DFT results

| crystal | symmetry | case | method | result |
|---|---|---|---|---|
| FrNpSe2 | P6_3/mmc | - | r²SCAN+rVV10 | mean Bader effective charge Q_B of Fr 0.77 e; mean Bader effective charge Q_B of Np 1.80 e; mean Bader effective charge Q_B of Se -1.29 e |
| ThPoS | Pnma | - | r²SCAN+rVV10 | electron density-of-states effective mass 1.2 mₑ; N_c at 300 K 3.3e+19 cm^-3; splitting between the lowest and second-lowest conduction bands 0.51 eV; hole effective mass m_p* 0.44 mₑ; m_dh* 0.49 mₑ; effective density of states in the valence band at 300 K 8.5e+18 cm^-3 |
| Bi2Sn2Se5 | P-3m1 | - | r²SCAN+rVV10 | calculated band gap 0.43 eV |
| ErPtZn | Pnma | - | r2SCAN | mean Bader effective charge Q_B of Er 1.67 e; mean Bader effective charge Q_B of Pt -1.76 e; mean Bader effective charge Q_B of Zn 0.09 e |
| LaSnF7 | P21/c | 119Sn Mössbauer spectrum | r2SCAN | Sn isomer shift relative to CaSnO3 or SnO2 -0.36 mm/s; ΔE_Q(Sn) 0.09 mm/s; electric field gradient V_zz at Sn -1.01 ×10²¹ V/m²; tin electric field gradient (EFG) asymmetry parameter 0.35 |
| RbZnNiCl6 | C2 | - | r²SCAN+U+rVV10 | m_h* along a 5.1 mₑ |
| Pd6Cu2Si | P4_2/mnm | - | r2SCAN | resistivity × MFP, worst axis 21.5 ×10⁻¹⁶ Ω m² |
| In2SbTe | P4/mmm | 121Sb Mössbauer spectrum | r²SCAN+rVV10 | δ_IS (Sb, rel. to InSb) -0.81 mm/s; Sb Mössbauer quadrupole coupling constant e²qQ -0.68 mm/s |